| Formula | System | Method | Remark | Result |
|---|---|---|---|---|
| clean (0001) facet of Ru | reaction Hf(NEtMe)4 → Hf(NEtMe)3* + NEtMe* (Hf(NEtMe)4 = tetrakis(ethylmethylamido)hafnium) at a full inhibitor layer of pyridine (bound by pyridine → pyridine*; 2.5 per nm²), 1.57 nm² cell | r2SCAN+rVV10 | not checked against measurements; the inhibitors move aside, over an unknown barrier | ΔE, separated reactants → adsorbed products -0.83 eV |
| reaction Ni(Me-amd)* + H* → Ni* + HMe-amd* on Ni/Si-terminated NiSi(111) | HMe-amd: N,N'-dimethylacetamidine, Me-amd: N,N'-dimethylacetamidinate | optB88-vdW//rev-vdW-DF2 | this method puts whole depositions too far uphill | energy change of the surface reaction, each species adsorbed on its own 0.31 eV |
| bare c(4×4)β-reconstructed GaAs(001) surface | reaction 2 As (top layer) → As2(g) + a dimer vacancy (desorption of a group V dimer) at the two atoms of one dimer (bare As and bare As), the dimer is the middle one of its block, 1.28 nm² cell | rev-vdW-DF2//r2SCAN+rVV10 | not checked against measurements; for the first to leave a perfect terrace | reaction energy to the separated products 4.27 eV |
| clean (110) facet of W | reaction Si2Cl6 → Si(SiCl3)Cl2* + Cl* at a full inhibitor layer of aniline (bound by aniline → C6H6N* + ½ H2; 2.0 per nm²), 1.48 nm² cell | optB88-vdW//r2SCAN+rVV10 | not checked against measurements; other bonds change too | ΔE, separated reactants → adsorbed products -2.17 eV |